According to r²SCAN, orthorhombic MoRuAl4 [#65] has a lattice constant a of 4.514 Å, a lattice constant b of 8.492 Å and a lattice constant c of 4.523 Å. At the HSE06 level, monoclinic ordered Hg0.6Zn0.4Te [#5] shows a theoretical band gap of 0.72 eV. According to r²SCAN, Mn substituting for Pd in PdAuIn2 [P4/mmm] (1 in 8) has a density of states within about 0.4 eV of the Fermi level of 0.289 states/eV per atom, a spin polarisation near the Fermi level of -9.65 %, a net spin moment of the cell of 3.725 μB and a largest spin moment on one atom of 4.003 μB. Experiment gives Cs2MnCl4 (α (low-temperature, K2NiF4 type), I4/mmm) an ordered moment of 4.9 μB (for Mn, 4.2 K, neutron diffraction). According to r²SCAN, monoclinic Cs2MnCl4 [#12] has a largest spin moment on one atom of 4.470 μB. At the MACE-MPA-0 (machine-learned potential) level, a neutral Ni-on-V antisite in VNi3Se4 [P-43m] (32-atom cell, from the pure elements) shows a defect formation energy of 1.55 eV. At the r²SCAN level, a neutral missing aluminum atom (6-fold site) in monoclinic Co2AgCu2Al5 [#8] (30-atom supercell, referenced to the pure elements) shows a defect formation energy of 2.56 eV. According to r²SCAN, a (10-10) film of CaAuSb (about 8 Å thick, with Ag for the outermost Au) has an ionization potential of 4.10 eV. According to r²SCAN, a substitutional zinc impurity at the cadmium site in tetragonal Cd2HgS2Te [#119] (sublattice concentration 1/10) has a lattice constant a of 4.332 Å, a lattice constant c of 18.02 Å, a mean distance from the doped site to its 4 nearest neighbours of 2.505 Å and a change in volume per atom of -1.570 %. At the PBEsol level, a substitutional cobalt impurity at the nickel site (site 1 of 2) in rhombohedral BaNi4O8 [#166] (doped with 25% cobalt) shows a lattice constant a of 5.620 Å, a lattice constant c of 18.42 Å, a mean distance from the doped site to its 6 nearest neighbours of 1.871 Å and a change in volume per atom of -2.045 %. At the r²SCAN level, orthorhombic Ga4B2P4SbAs [#21] shows a volume of 18.7 Å³ per atom. At the TPSS level, monoclinic SnGe7Si4 [#6] shows a theoretical gap between filled and empty levels of 0.044 eV. According to r²SCAN, the (010) surface of CoNi2Se4 [C2/m] (3.6 Å film) has a surface energy of 0.38 J/m². According to HSE06, orthorhombic MgTi2O4 [#63] has a volume of 9.7 Å³ per atom. According to vdW-DF3-opt2, the (100) surface plane of monoclinic Ca3HfZr2N6 [#12] (thickness t = 21.1 Å) (remark: doubtful: it includes the strain energy of another functional's geometry) has a surface energy of 1.20 J/m². At the r²SCAN level, HfTi2VO8 [Immm] shows an energy of formation of -3.21 eV per atom. According to HSE06, a neutral missing vanadium atom in cubic VPdNi4 [#216] (24-atom simulation cell) has a density of states within about 0.4 eV of the Fermi level of 0.611 states/eV per atom.